First-principles data

chalcopyrite cadmium silicon arsenide was studied in HSE06 with spin–orbit coupling, where its undoped conductivity over relaxation time (a, 900 K) equals 0.00047 ×10¹⁸ per Ω m s and its undoped conductivity over relaxation time (c, 900 K) equals 0.00050 ×10¹⁸ per Ω m s.
half-Heusler LaPdBi (T = 600 K) was studied in r2SCAN+rVV10, where its frequency below which heat is carried (50%) equals 48 cm-1 and its frequency below which heat is carried (90%) equals 85 cm-1.